DFT results

crystal & case & functional & remark & upper-limit estimate of log10(k$_∞$ / s⁻¹) at T = 200 °C & upper-limit estimate of log10(k$_∞$ / s⁻¹) at T = 300 °C & upper-limit estimate of log10(k$_∞$ / s⁻¹) at T = 400 °C \\
\hline
gas-phase reaction Li(dmae) → Li + dmae & dmae: 2-dimethylaminoethoxo & a collision-limit estimate on ωB97M(2)//PBE0-D3(BJ) & not checked against measurements & -28.3 & -20.4 & -14.8 \\
the gas-phase reaction Cr(CO)5(PH3) → Cr(CO)5 + PH3 & - & a collision-limit estimate on ωB97M(2)//PBE0-D3(BJ) & not checked against measurements & -0.5 & 2.8 & 5.1 \\
gas-phase reaction Y(NCO)3 → Y(NCO)2 + NCO & - & a collision-limit estimate on r2SCAN-D4//PBE0-D3(BJ) & not checked against measurements & -36.4 & -26.8 & -20.0 \\
gas-phase reaction Sc(OAc)3 → Sc(OAc)2 + OAc & - & a collision-limit estimate on ωB97M(2)//PBE0-D3(BJ) & not checked against measurements & -42.3 & -31.4 & -23.7 \\